First-principles data

crystal; case; functional; remark; result
second intermediate in the aqueous cleavage of the Si-N bond of Si(NHSiH3)(NH2)2-NH2 (a cluster model of silicon nitride) by OH⁻ with N(CH3)4⁺; "3 further explicit waters, etchant at 1 mol/L, its parts already together, associative path; at this point: adduct"; ωB97M-V/SMD//B3LYP-D4; -; "Wiberg bond order (WBO) of the silicon–nitrogen bond to the leaving group 0.72; IAO partial charge of the central Si 1.71 e; leaving N atom charge (IAO) -1.01 e; Wiberg bond order of the new Si–O bond 0.56"
organosilicate glass (SiCOH) with CH2 as a quarter of its bridges (modelled as Si32C16O48H32); reaction Si-C + HBr → Si-Br + H-C of one molecule with one Si-C bond, mean over 3 typical bonds; r²SCAN on r²SCAN+rVV10 geometries; "the same calculation in r2SCAN+rVV10 missed its lab check on reaction energies; the glass is a bond-switching model"; product-state energy with the free molecule plus empty glass as the zero of energy (negative = more stable) 0.57 eV